Computed values

With PBE, we obtain for AlGa₅P₆ (Cm, monoclinic) an average volume per atom of 20.8 A^3/atom. With MACE-MPA-0+D3(BJ) (machine-learned potential), we obtain for SnSiO₄ (Cc, monoclinic) (+2.4% uniaxial strain along [010]) an average volume per atom of 16.6 A^3/atom. Calculations on Cs₂CuAlI₆ (Fm3̄m, cubic) with PBE yield an average volume per atom of 38.2 A^3/atom. Calculations on Cs2AgYCl6 (Fm-3m) (+2% biaxial strain in the (001) plane) with LDA yield an average volume per atom of 28.7 A^3/atom. Calculations on WAsBr (P6̄m2, hexagonal) (at 1.5 GPa) with PBE+D3(BJ) yield an average volume per atom of 18.7 A^3/atom. With PBE, we obtain for β-germanium(IV) nitride (started as P63) an average volume per atom of 12.7 A^3/atom. Calculations on InCrBr₃ (P2₁/c, monoclinic) with rev-vdW-DF2 yield an average volume per atom of 28.2 A^3/atom. Calculations on monoclinic cobalt monogermanide with MACE-MPA-0 (machine-learned potential) yield an average volume per atom of 13.2 A^3/atom.